TiRuRhIn (#166), temperature: 300, doping: 20
functional: r2SCAN
complexity factor with 10²⁰ electrons per cm³ at 300 K: 4.8
complexity factor with 10²⁰ holes per cm³ at 300 K: 3.3
two-signed Seebeck coefficient at 300 K: 0 μV/K